ReWTe₄ in P6̄m2, hexagonal by rev-vdW-DF2 -> E_form 0.09 eV atom⁻¹